First-principles data

r²SCAN+rVV10 run on OSG network (SiCOH) of composition Si₃₂C₁₆O₄₈H₃₂ whose bridging units are 25% CH₂, reaction Si-O + H2S → Si-SH + H-O of one molecule with one Si-O bond, lowest found in a search over such bonds (remark: barely checked against measurements; the glass is a bond-switching model; probably about 0.2 eV too low, to judge by coupled cluster on molecules) finished: transition state energy ETS (referenced to the free gas and pristine glass) = 1.43 eV
HSE06 run on AlN, complex formed by a zinc dopant on an aluminum site and a silicon dopant on an aluminum site, charge +1, spin 1/2, about C1 symmetry, nucleus: Si with 4 N at 1.74 to 1.79 Å, part of the defect, 3.76 Å from the atom with the most spin (remark: the isotropic part lacks core polarization) finished: A_iso(²⁹Si) = 1.43 MHz, b(²⁹Si) (A∥ = a + 2b) = -0.23 MHz